Calculated properties

With r²SCAN+rVV10, we obtain for Hg(ClO3)(OH) (Pbcm, #57) an electrons per atom (filled shells, O 2p) of 4.8 and a band centre from the valence band top (filled shells, O 2p) of -3.09 eV.

Calculations on Pt4Sn5 (P6_3/mmc, #194) with r²SCAN yield a colour CIELAB (L*) of 78, a colour CIELAB (a*) of 0.00, a colour CIELAB (b*) of -3 and a colour CIELAB (C*) of 3.